First-principles data

## CdCo2P2 (I4/mmm)
PBEsol+DMFT results
largest screened d-shell local moment in the paramagnetic phase: 0.194 μB
largest instantaneous d-electron local moment: 1.359 μB
quasiparticle mass renormalisation: 1.362

## TaNbCN (Pmm2), on the lattice of TaWCN
PBEsol+DMFT results
largest screened d-shell local moment in the paramagnetic phase: 0.080 μB
largest instantaneous d-electron local moment: 1.634 μB
quasiparticle mass renormalisation: 1.040

## Sc₃FeO (Pm3̄m), biaxial ε∥ = -0.5%, (111) plane
PBEsol+DMFT results
largest screened d-shell local moment in the paramagnetic phase: 1.812 μB
largest instantaneous d-electron local moment: 2.378 μB
quasiparticle mass renormalisation: 3.383

## L12 MnPt3 (Pm-3m)
PBEsol+DMFT results
largest screened d-shell local moment in the paramagnetic phase: 3.958 μB
largest instantaneous d-electron local moment: 4.065 μB

## K₂CoF₂Br₂ (C2/m), biaxial ε∥ = -1%, (001) plane
PBEsol+DMFT results
largest screened d-shell local moment in the paramagnetic phase: 2.949 μB
largest instantaneous d-electron local moment: 2.962 μB

## TaMo (Fd3̄m)
PBEsol+DMFT results
largest screened d-shell local moment in the paramagnetic phase: 0.000 μB
largest instantaneous d-electron local moment: 1.749 μB
quasiparticle mass renormalisation: 1.040

## NiNb₂O₆ (nickel niobate) (C2/m)
PBEsol+DMFT results
largest screened d-shell local moment in the paramagnetic phase: 1.894 μB
largest instantaneous d-electron local moment: 1.926 μB

## TlFeB2O6 (R-3)
PBEsol+DMFT results
remark: not the ground state
largest screened d-shell local moment in the paramagnetic phase: 4.721 μB
largest instantaneous d-electron local moment: 4.747 μB

## CuAg₃Br₄Cl₄ (C2/m)
PBEsol+DMFT results
largest screened d-shell local moment in the paramagnetic phase: 0.000 μB
largest instantaneous d-electron local moment: 0.106 μB
quasiparticle mass renormalisation: 1.000

## Au2PdSn (R3m), on the lattice of Au2CuSn
PBEsol+DMFT results
largest screened d-shell local moment in the paramagnetic phase: 0.015 μB
largest instantaneous d-electron local moment: 0.650 μB
quasiparticle mass renormalisation: 1.009

## VPtGa (P6₃/mmc)
PBEsol+DMFT results
remark: not the ground state
largest screened d-shell local moment in the paramagnetic phase: 1.261 μB
largest instantaneous d-electron local moment: 2.248 μB
quasiparticle mass renormalisation: 2.168

## TiWAl (Cmcm)
PBEsol+DMFT results
largest screened d-shell local moment in the paramagnetic phase: 0.080 μB
largest instantaneous d-electron local moment: 1.580 μB
quasiparticle mass renormalisation: 1.051

## KRhF₆ (R3̄), pressurized to 15 GPa
PBEsol+DMFT results
largest screened d-shell local moment in the paramagnetic phase: 1.646 μB
largest instantaneous d-electron local moment: 2.012 μB

## Pb₂Fe₂OS₂F₂ (I4/mmm), biaxial ε∥ = -1%, (001) plane
PBEsol+DMFT results
largest screened d-shell local moment in the paramagnetic phase: 3.766 μB
largest instantaneous d-electron local moment: 3.801 μB

## In₅Ni (P4/mmm)
PBEsol+DMFT results
largest screened d-shell local moment in the paramagnetic phase: 0.053 μB
largest instantaneous d-electron local moment: 0.933 μB
quasiparticle mass renormalisation: 1.097

## ScIrCoIn (I4̄m2)
PBEsol+DMFT results
largest screened d-shell local moment in the paramagnetic phase: 0.309 μB
largest instantaneous d-electron local moment: 1.469 μB
quasiparticle mass renormalisation: 1.629

## NiAu₂AgIn (P3m1)
PBEsol+DMFT results
largest screened d-shell local moment in the paramagnetic phase: 0.141 μB
largest instantaneous d-electron local moment: 0.970 μB
quasiparticle mass renormalisation: 1.348

## LaTi2In3 (P4/mmm), on the lattice of LaSc2In3
PBEsol+DMFT results
largest screened d-shell local moment in the paramagnetic phase: 0.624 μB
largest instantaneous d-electron local moment: 1.780 μB
quasiparticle mass renormalisation: 1.427

## MoPdNi₄ (F4̄3m)
PBEsol+DMFT results
largest screened d-shell local moment in the paramagnetic phase: 0.138 μB
largest instantaneous d-electron local moment: 1.846 μB
quasiparticle mass renormalisation: 1.601

## ReRhCoSi (F-43m), on the lattice of MnRhCoSi
PBEsol+DMFT results
largest screened d-shell local moment in the paramagnetic phase: 0.544 μB
largest instantaneous d-electron local moment: 1.442 μB
quasiparticle mass renormalisation: 1.453

## MnZn₂CoSe₄ (P4̄2m)
PBEsol+DMFT results
largest screened d-shell local moment in the paramagnetic phase: 4.673 μB
largest instantaneous d-electron local moment: 4.708 μB

## BaSr₂CoSi₂O₈ (P3̄m1)
PBEsol+DMFT results
largest screened d-shell local moment in the paramagnetic phase: 2.877 μB
largest instantaneous d-electron local moment: 2.899 μB

## CrCo₂ (Immm)
PBEsol+DMFT results
largest screened d-shell local moment in the paramagnetic phase: 0.321 μB
largest instantaneous d-electron local moment: 2.029 μB
quasiparticle mass renormalisation: 1.575

## K₂PdCl₄ (potassium tetrachloropalladate(II)) (P4/mmm)
PBEsol+DMFT results
largest screened d-shell local moment in the paramagnetic phase: 0.011 μB
largest instantaneous d-electron local moment: 0.806 μB

## Ni₂In₃ (P3̄m1)
PBEsol+DMFT results
largest screened d-shell local moment in the paramagnetic phase: 0.033 μB
largest instantaneous d-electron local moment: 0.953 μB
quasiparticle mass renormalisation: 1.215

## K₃NbSe₄ (I4̄3m)
PBEsol+DMFT results
largest screened d-shell local moment in the paramagnetic phase: 0.068 μB
largest instantaneous d-electron local moment: 1.662 μB

## ZrMoS₄ (R3m)
PBEsol+DMFT results
largest screened d-shell local moment in the paramagnetic phase: 0.077 μB
largest instantaneous d-electron local moment: 1.760 μB
quasiparticle mass renormalisation: 1.016

## NiAgIn (F4̄3m)
PBEsol+DMFT results
largest screened d-shell local moment in the paramagnetic phase: 0.067 μB
largest instantaneous d-electron local moment: 0.940 μB
quasiparticle mass renormalisation: 1.247

## AlB2-type VB2 (P6/mmm), +1.5% uniaxial strain along [0001]
PBEsol+DMFT results
largest screened d-shell local moment in the paramagnetic phase: 0.158 μB
largest instantaneous d-electron local moment: 1.767 μB
quasiparticle mass renormalisation: 1.199

## MoMn₃Ge₂C₂ (P3m1)
PBEsol+DMFT results
largest screened d-shell local moment in the paramagnetic phase: 1.609 μB
largest instantaneous d-electron local moment: 2.405 μB

## Ag₂TiSe₃ (Imm2)
PBEsol+DMFT results
largest screened d-shell local moment in the paramagnetic phase: 0.000 μB
largest instantaneous d-electron local moment: 1.500 μB

## VAu₄ (I4/mmm), biaxial ε∥ = +1.5%, (001) plane
PBEsol+DMFT results
largest screened d-shell local moment in the paramagnetic phase: 1.847 μB
largest instantaneous d-electron local moment: 2.566 μB
quasiparticle mass renormalisation: 2.969